elementary step NH₃* → NH₂* + H* on Br-covered Mo(110) with 3.6 preadsorbed Br atoms per nm², 1.12 nm² cell; optB88-vdW//rev-vdW-DF2 (remark: the same calculation in rev-vdW-DF2 missed its lab check on clean surfaces' barriers; any barrier to entering the layer is left out); energy of the transition state relative to the gas-phase reactant -0.33 eV